Simulation summary

Co-doped Ir(100) (one substitutional dopant, site 3.8 Å below the surface) by rev-vdW-DF2 (remark: the real surface reconstructs, unlike this one) -> Δz of Co from the topmost clean-surface atoms (positive outward) -3.79 Å, off-site displacement of Co 0.02 Å, minimum Co–Ir interatomic distance 2.70 Å, net charge on cobalt (Bader partitioning) 0.39 e, change in the slab's magnetic moment 1.1 μB, maximum host-atom displacement 0.04 Å